First-principles data

Calculations on an isolated Bi adatom at the B-type step (triangular microfacet) on Ag(111) with transition-state theory on RPBE with r2SCAN+rVV10's prefactor (remark: the same calculation in r2SCAN+rVV10 missed its lab check on barriers; the prefactor is assumed, and may be tenfold off; only a scale, as the barrier is under 3 kT) yield a rate per path of descending the step by exchange (25 °C) of 8.8e+11 s⁻¹, a rate per path of descending the step by exchange (100 °C) of 9.4e+11 s⁻¹, a rate per path of descending the step by exchange (250 °C) of 1e+12 s⁻¹ and a rate per path of descending the step by exchange (400 °C) of 1.1e+12 s⁻¹.

Calculations on one Co adatom at the A step of Pd(111), the step with a square microfacet with transition-state theory on r2SCAN+rVV10 with PBEsol's prefactor (remark: this method missed its lab check on barriers; the adatom is metastable, as it's lower once it enters or rearranges the surface; the slab's magnetism may be an artefact; the prefactor is assumed, and may be tenfold off; only a scale, as the barrier is under 3 kT) yield a rate per path of descending the step by exchange (400 °C) of 1.9e+11 s⁻¹.

Calculations on a stepped Ta(110) surface with a single Zn adatom at a close-packed step with transition-state theory on RPBE with PBEsol's prefactor (remark: the same calculation in r2SCAN+rVV10 missed its lab check on barriers; the prefactor is assumed, and may be tenfold off) yield a rate per path of descending the step by exchange (25 °C) of 0.00075 s⁻¹, a rate per path of descending the step by exchange (100 °C) of 0.86 s⁻¹, a rate per path of descending the step by exchange (250 °C) of 2700 s⁻¹ and a rate per path of descending the step by exchange (400 °C) of 230000 s⁻¹.

Calculations on one Ag adatom at the A step of Ni(111), the step with a square microfacet with transition-state theory on RPBE (remark: the same calculation in r2SCAN+rVV10 missed its lab check on barriers; the prefactor is assumed, and may be tenfold off) yield a rate per path of descending the step by exchange (25 °C) of 0.11 s⁻¹, a rate per path of descending the step by exchange (100 °C) of 44 s⁻¹, a rate per path of descending the step by exchange (250 °C) of 41000 s⁻¹ and a rate per path of descending the step by exchange (400 °C) of 1.8e+06 s⁻¹.

Calculations on one Mo adatom at the A step of Re(0001), the step with a square microfacet with transition-state theory on r2SCAN+rVV10 (remark: this method missed its lab check on barriers; the prefactor is assumed, and may be tenfold off) yield a rate per path of descending the step by exchange (25 °C) of 8.8 s⁻¹, a rate per path of descending the step by exchange (100 °C) of 1800 s⁻¹, a rate per path of descending the step by exchange (250 °C) of 820000 s⁻¹ and a rate per path of descending the step by exchange (400 °C) of 2.4e+07 s⁻¹.

Calculations on a lone Hf adatom at an A-type step edge on the Hf(0001) surface with transition-state theory on r2SCAN+rVV10 with PBEsol's prefactor (remark: this method missed its lab check on barriers; the slab's magnetism may be an artefact; the prefactor is assumed, and may be tenfold off) yield a rate per path of descending the step by exchange (25 °C) of 0.52 s⁻¹, a rate per path of descending the step by exchange (100 °C) of 150 s⁻¹, a rate per path of descending the step by exchange (250 °C) of 100000 s⁻¹ and a rate per path of descending the step by exchange (400 °C) of 3.6e+06 s⁻¹.

With transition-state theory on RPBE with r2SCAN+rVV10's prefactor, we obtain for an isolated Sn adatom at the B-type step (triangular microfacet) on Cu(111) (remark: the same calculation in r2SCAN+rVV10 missed its lab check on barriers; the prefactor is assumed, and may be tenfold off; only a scale, as the barrier is under 3 kT) a rate per path of descending the step by exchange (25 °C) of 5.7e+10 s⁻¹, a rate per path of descending the step by exchange (100 °C) of 1e+11 s⁻¹, a rate per path of descending the step by exchange (250 °C) of 2.1e+11 s⁻¹ and a rate per path of descending the step by exchange (400 °C) of 3e+11 s⁻¹.

With transition-state theory on PBEsol, we obtain for one Nb adatom at the A step of Ru(0001), the step with a square microfacet (remark: the same calculation in r2SCAN+rVV10 missed its lab check on barriers; the prefactor is assumed, and may be tenfold off) a rate per path of descending the step by exchange (25 °C) of 6e+06 s⁻¹, a rate per path of descending the step by exchange (100 °C) of 8.2e+07 s⁻¹, a rate per path of descending the step by exchange (250 °C) of 1.6e+09 s⁻¹ and a rate per path of descending the step by exchange (400 °C) of 8.5e+09 s⁻¹.

With transition-state theory on RPBE with PBEsol's prefactor, we obtain for one Pt adatom at the A step of Zr(0001), the step with a square microfacet (remark: the same calculation in r2SCAN+rVV10 missed its lab check on barriers; the program warned about an electronic state; the slab's magnetism may be an artefact; the prefactor is assumed, and may be tenfold off) a rate per path of descending the step by exchange (25 °C) of 7200 s⁻¹, a rate per path of descending the step by exchange (100 °C) of 370000 s⁻¹, a rate per path of descending the step by exchange (250 °C) of 3.2e+07 s⁻¹ and a rate per path of descending the step by exchange (400 °C) of 3.8e+08 s⁻¹.

Calculations on one Cr adatom at the A step of Au(111), the step with a square microfacet with transition-state theory on PBEsol with r2SCAN+rVV10's prefactor (remark: the same calculation in r2SCAN+rVV10 missed its lab check on barriers; the prefactor is assumed, and may be tenfold off) yield a rate per path of descending the step by exchange (25 °C) of 2.6e+09 s⁻¹, a rate per path of descending the step by exchange (100 °C) of 8.9e+09 s⁻¹ and a rate per path of descending the step by exchange (250 °C) of 3.6e+10 s⁻¹.

Calculations on a single Al adatom at a B step (with a triangular microfacet), with Ti in every second site of its edge, of Al(111) with transition-state theory on r2SCAN+rVV10 with PBEsol's prefactor (remark: this method missed its lab check on barriers; the slab's magnetism may be an artefact; the added element's arrangement is assumed; the prefactor is assumed, and may be tenfold off; only a scale, as the barrier is under 3 kT) yield a rate per path of descending the step by exchange (25 °C) of 2.1e+12 s⁻¹, a rate per path of descending the step by exchange (100 °C) of 2.2e+12 s⁻¹, a rate per path of descending the step by exchange (250 °C) of 2.4e+12 s⁻¹ and a rate per path of descending the step by exchange (400 °C) of 2.5e+12 s⁻¹.